{"compound": "a single W adatom on Nb(110)", "method": "r2SCAN+rVV10", "closest Nb separation at the energetically most favourable adsorption site [Å]": 2.43, "perpendicular height over the clean surface's highest atom, in the most favorable site [Å]": 1.62, "q_Bader at the most stable adsorption site [e]": -0.64, "absolute Hirshfeld spin moment of the adatom at its most stable site [μB]": 0.00}